DFT results

Calculations on phosphorus incorporated on the selenium sublattice (PSe) (site 1 of 3) in Rb2Sb2SSe3 (P1, #1) (1 in 12) with HSE06 yield a cell parameter a of 6.864 angstrom, a unit-cell parameter b of 7.018 angstrom, a lattice constant c of 7.146 angstrom, an average distance from the dopant site to its 2 nearest neighbors of 2.521 angstrom and a relative variation of the volume per atom of 0.220 %. Calculations on a (0001) film of NbNi3 (about 13 Å thick, with V for the outermost Nb) with PBEsol yield a magnetic moment of 0.1 μ_B/atom. With PBEsol, we obtain for intermetallic Rb4Al3InGa2 (Imm2, #44) a V/N of 31 Å³/atom. With r²SCAN+rVV10, we obtain for Hf2TiSe6 (hafnium titanium selenide) (P-31m, #162) a calculated smallest valence-to-conduction band gap at the same k-point of 0.844 eV. With TM, we obtain for the intermetallic Ta2W (11-20) surface (P-3m1, #164) (9.1 Å film) a density of states within about 0.2 eV of the Fermi energy of 0.982 states/eV per atom. Calculations on the intermetallic Pd8In (110) surface (I4/mmm, #139) (17.6 Å film) with BEEF-vdW (remark: doubtful: it includes the strain energy of another functional's geometry) yield a surface energy per unit area of 1.4 J m-2. Calculations on Ge4Zn2O4Br3Cl (P1, #1) with LDA (remark: doubtful: it includes the strain energy of another functional's geometry) yield an excess enthalpy over a mechanical mixture of C2/m Ge2ZnO2Cl2 and C2/m Ge2ZnO2Br2 of 0.988 meV per atom. Calculations on the In2Ga3AsSb4 (11-20) surface (R3m, #160) (8.8 Å film) with SOGGA (remark: doubtful: it includes the strain energy of another functional's geometry) yield a surface energy per unit area of 0.5 J m-2. With TPSS, we obtain for a neutral tin-on-silicon antisite defect (SnSi) (next to 1 Ge and 3 Si) in Sn6GeSi3 (R3m, #160) (30-atom cell, from the pure elements) (remark: doubtful: it includes the strain energy of another functional's geometry) a formation energy E_f of -0.6 eV. Calculations on Ta2MoN3 (tantalum molybdenum nitride) (Pmc21, #26) with PBEsol yield a lowest zone-center optical phonon frequency (negative if imaginary) of 91.49 cm-1. Calculations on arsenic incorporated on the silicon sublattice (AsSi) in IrPtSi (iridium platinum silicide) (F-43m, #216) (1 in 8) with r²SCAN yield a density of states within about 0.4 eV of the Fermi energy of 0.284 states/eV per atom. With r²SCAN, we obtain for Li3Ag2O4 (lithium silver oxide) (C2/m, #12) a density of states within about 0.4 eV of the Fermi energy of 0.440 states/eV per atom. With rVV10, we obtain for a sheet of Sn3S3Se2Te (Cm) (1 layer) a cleavage energy of 0.4 J m-2. Calculations on nickel incorporated on the zinc sublattice (NiZn) in zinc telluride (ZnTe) (P6422, #181) (1 in 12) with MS-PBEl (remark: doubtful: the moment doesn't fit the electron count, so bands are partly filled on this k-mesh) yield a total spin magnetic moment of the cell of 1.777 Bohr magnetons and a largest local magnetic moment (spin contribution) of 1.105 Bohr magnetons. Calculations on intermetallic Y2Ag2Mg3 (C2/m, #12) with PET-MAD-S 1.6 (machine-learned potential) yield a formation enthalpy of -0.3 eV atom⁻¹. With HSEsol, we obtain for TaRu6Al5 (Cmmm) a density of states within about 0.4 eV of the Fermi energy of 0.488 states/eV per atom. With PBEsol, we obtain for Ag2S (Cmcm) a cell parameter a of 4.646 angstrom, a unit-cell parameter b of 6.948 angstrom and a lattice constant c of 7.226 angstrom. With optB88-vdW, we obtain for Cd2HgTe3 (Pmn21) (remark: doubtful: it includes the strain energy of another functional's geometry) a formation enthalpy of -0.3 eV atom⁻¹. Calculations on a neutral O vacancy (3-fold site) in UCdO4 (Cmmm) (24-atom cell) with DD-RSH-CAM yield a calculated occupied-unoccupied gap of 3.296 eV, a total spin magnetic moment of the cell of 2 Bohr magnetons and a largest local magnetic moment (spin contribution) of 0.841 Bohr magnetons. With HSE06, we obtain for a neutral zinc vacancy defect (VZn) in CaZn4Si3 (calcium zinc silicide) (P4/mmm, #123) (32-atom cell, from the pure elements) (remark: doubtful: it includes the strain energy of another functional's geometry) a formation energy E_f of 0.5 eV. With r²SCAN+SOC, we obtain for intermetallic Sc2Zn2Sn (P4/mbm, #127) (remark: doubtful: it includes the strain energy of another functional's geometry) a formation enthalpy of -0.5 eV atom⁻¹. With HSE12s, we obtain for intermetallic RhPdBi4 (P4/mmm, #123) a density of states within about 0.2 eV of the Fermi energy of 0.380 states/eV per atom. Calculations on the (100) surface of MgZnSe2 (magnesium zinc selenide) (Pmn21, #31) (10.2 Å film) with LDA yield an electron affinity χ of 4.0 eV. With PBEsol, we obtain for Nb substituting for Mo in MoInF6 (R-3) (1 in 4) (remark: doubtful: two programs disagree under PBEsol) a total spin magnetic moment of the cell of 11 Bohr magnetons. Calculations on a neutral germanium-on-silicon antisite defect (GeSi) (site 2 of 4) in Ge5Si7 (P-4m2, #115) (48-atom cell) with r²SCAN yield an average nearest-neighbor outward relaxation at the defect site of 0.037 angstrom and a largest host-atom relaxation distance of 0.037 angstrom. With mBEEF, we obtain for cesium tetrafluoroantimonate(III) (CsSbF4) (C2, #5) (remark: doubtful: it includes the strain energy of another functional's geometry) a formation enthalpy of -2.7 eV atom⁻¹. Calculations on HfZrTa4Al2C8 (P1) with N12 yield a density of states within about 0.4 eV of the Fermi energy of 0.188 states/eV per atom and an excess enthalpy over a mechanical mixture of P1 HfTa2AlC4 and P1 ZrTa2AlC4 of 0.263 meV per atom. With mBEEF, we obtain for intermetallic Sc5HfZn6 (Cmmm, #65) (remark: doubtful: it includes the strain energy of another functional's geometry) a formation enthalpy of -0.4 eV atom⁻¹. Calculations on the (100) surface of RbCl2 (rubidium chloride) (I4/mmm, #139) (9.0 Å film) with TASK yield a calculated band gap of 2.8 eV. With HSE06, we obtain for the (001) surface of CrP4 (C2/c) (10.6 Å film) (remark: doubtful) a density of states within about 0.2 eV of the Fermi energy of 0.081 states/eV per atom, a spin polarization P close to the Fermi level of -25.85 % and a largest local magnetic moment (spin contribution) of 2.630 Bohr magnetons. Calculations on intermetallic Zr5AlPb2 (I4/mcm, #140) with MACE-MPA-0 (machine-learned potential) yield a lowest zone-center optical phonon frequency (negative if imaginary) of 52.42 cm-1. With r²SCAN, we obtain for a neutral hafnium-on-ruthenium antisite defect (HfRu) in intermetallic HfCrRuAl (F-43m, #216) (32-atom cell) (remark: doubtful) an average nearest-neighbor outward relaxation at the defect site of 0.106 angstrom and a largest host-atom relaxation distance of 0.117 angstrom.